| Compound | Symmetry | Case | Theory | Result |
|---|---|---|---|---|
| Zr4LiAlC2 | P-6m2 | - | PBE | cell volume per atom 18.2 Å3/atom |
| cobalt palladium iodide (CoPd5I2) | - | 2D form | r²SCAN | WF 4.68 eV |
| 2H-copper indium oxide | No. 194 | under biaxial strain of +1.6% in the (11-20) plane | PET-MAD-S 1.6 (machine-learned potential) | energy relative to the unstrained structure 5.687 meV per atom; mean in-plane normal stress in the tension-positive convention 4.130 GPa |
| copper scandium oxide (CuScO2) | No. 123 | - | PBE | density of electronic states g(E) within roughly 0.2 eV on either side of the Fermi level 0.287 states/eV per atom; avg. Fermi velocity vF 5.356 10⁵ m/s |